formula	space group	case	method	remark	result
the reaction IrCl(CO)3* → Ir(CO)3* + Cl* on Si-terminated IrSi(011) (axes b < a < c) precovered with 7.6 Si per nm²	-	1.57 nm² cell	harmonic transition-state theory on RPBE//rev-vdW-DF2	no saddle, as the path falls straight to the products; may be too fast, as any rise to the separated fragments isn't counted	log10 of the reactive sticking probability at 300 °C 0.0
pristine Cu(111)	-	one impact of a neutral 5 eV O atom, normal incidence, impact parameters 0.71 Å and 1.90 Å to two topmost Cu atoms, T = 0 K, at maximum force on the projectile	PBEsol on r2SCAN geometries	not checked against measurements; one trajectory, not a mean	potential energy referenced to the undisturbed surface and a distant projectile 0.38 eV
perovskite BaTiO$_{3}$ supercell of 8 formula units with 1 Ti replaced by Mg and 1 O removed	-	most stable configuration found, fully relaxed, monoclinic Cm, pseudocubic a ≤ b ≤ c	DFT (PBEsol)	the same calculation in r2SCAN+rVV10 missed its lab check; the cell is polar, so this may be a frozen ferroelectric's response	soft-mode frequency (E ∥ a) 120 1/cm; polar soft-mode frequency ω$_{SM}$ along b 120 1/cm; ω$_{soft}$ (E ∥ c) 152 1/cm; ratio of the soft-mode dielectric strength to the ionic permittivity along a 0.14; relative weight of the soft mode in the phonon part of the permittivity (E ∥ b) 0.14; proportion of the ionic dielectric response along c arising from the soft phonon 0.14
amorphous In-Ga-Zn-O (In:Ga:Zn = 1:3:6)	-	Ga atom (bonded to 4 O; 2.46 Å from the defect) at an O vacancy (charge +2; the missing O was bonded to 1 Ga and 3 Zn; nearest metals Zn at 2.0 Å, Zn at 2.1 Å, Zn at 2.1 Å, Ga at 2.5 Å and Zn at 3.2 Å)	LAK on r2SCAN geometries	such values missed their lab check; a learned potential made the glass	⁷¹Ga quadrupole coupling constant (C_Q) 28.0 MHz
anatase TiO$_{2}$ co-doped with 1 Nd and 1 Ta on Ti sites per 16 formula units	-	lowest-energy configuration found, zero stress	r2SCAN+rVV10	this method missed its lab check; the rutile cell is partly reconstructed; the rutile cell can't hold a distortion that may lower it; these methods wrongly put other TiO2 phases below rutile	energy difference ΔE relative to the rutile structure 8.2 meV per formula unit
bare cubic TaN(100), distorted	-	C atom (bonded to H and 2 C; one of 2 alike) of intact adsorbed CoCp2, coverage 0.65 per nm²	r2SCAN ΔSCF on r2SCAN+rVV10 geometries	not checked against measurements; the thin slab distorts; the surface is metastable, as it has a lower form; partly dissociated, with a bond stretched by over 18%; the slab is probably too thin, so it may be 0.4 eV off	shift in C 1s core ionisation energy (binding energy plus adsorbate-free surface work function) relative to carbon attached to 4 H in CH$_{4}$ gas -3.03 eV; initial-state C 1s binding energy shift (vs. C bound to 4 H in gaseous CH$_{4}$, work function of the adsorbate-free surface added) 0.94 eV; final-state (FS) term of the C 1s CLS (ref. C bound to 4 H in CH$_{4}$ gas, adsorbate-free surface WF added) -3.97 eV
the reaction Ti(CH3)2* → Ti(CH2)(CH3)* + H* on Si/Ti-terminated Ti5Si3(0001)	-	-	RPBE//rev-vdW-DF2	the program warned about an electronic state	forward activation barrier from the adsorbed reactant 0.81 eV
zinc-blende InP	F-43m	N on P's site next to a vacancy of P, charge +1, atom: P with 4 In at 2.54 to 2.60 Å, 4.1 Å from the defect	PBEsol ΔSCF on r2SCAN geometries	such values missed their lab check, which had only other elements; one k-point can split like atoms by about 0.3 eV	ΔBE(P 2p) vs. defect-free bulk 0.36 eV